* monoclinic HfO₂ [P2₁/c], Ir interstitial (Irᵢ), net magnetization 1 μB (q = 0), 0 μB (q = -1), metastable geometry for q = -1: HISS (remark: one charge is never the lowest (negative U); such values missed their lab check) vertical emission energy for radiative capture of an electron by the defect in charge state 0 0.30 eV, vertical optical ionization energy, electron to the conduction band, initial charge state -1 3.18 eV